crystal & system & method & remark & length of the Ta–N bond [angstrom] & shortest surface–adsorbate Ta–O distance [angstrom] & length of the longest tantalum–oxygen bond to the adsorbed species [angstrom] & length of the Ta-C bond to the adsorbed species [angstrom] \\
\hline
bare θ-TaN(0001), ending in Ta & surface Ta atom (bonded to 3 N, and to 2 O and C of the adsorbate; 0.1 Å above the adsorbate-free surface's top heavy atom) beside reacted HCOOH (split into CH2O (on Ta) and O (on Ta)), coverage 1.12 per nm² & r²SCAN+rVV10 & the surface is metastable, as it has a lower form; other products may be lower & 2.27 & 2.14 & 2.31 & 2.28 \\